Q: What does B2GP-PLYP-D3(BJ)//ωB97X-D3(BJ) give for the gas-phase ion-pair formation e⁻ + TaMe5 → TaMe4⁺ + CH3⁻ + e⁻ (remark: not checked against measurements)?
A: The thermochemical onset at 0 K is 8.05 eV.

Q: What does rev-vdW-DF2 give for N in place of one Rh atom 0.2 Å below the Al/Rh-terminated RhAl(110) surface (N relaxes off the site) (remark: metastable, as the impurity lies lower away from the site)?
A: The height h of N above the top atoms of the bare surface is 0.02 Å, the displacement Δr of N from its nominal lattice site is 1.32 Å, the nearest-neighbor N–Al distance is 1.94 Å, the nearest-neighbor N–Rh distance is 2.06 Å, the Bader net atomic charge Q(N) is -1.89 e and the maximal displacement magnitude among host atoms is 0.38 Å.